Computed values

| crystal | space group | case | theory | result |
|---|---|---|---|---|
| NbSe2 | - | 2D sheet, biaxial in-plane strain ε = -0.75% | LDA | density of states within about 0.2 eV of the Fermi level 0.868 states/eV per atom; energy relative to the unstrained cell 1.760 meV/atom; mean in-plane stress, positive in tension -0.999 N/m |
| HfZrS4 | P2/m, no. 10 | strained +6.75% in shear between [010] and [100] | PBE+D3(BJ) | calculated band gap 0.65 eV |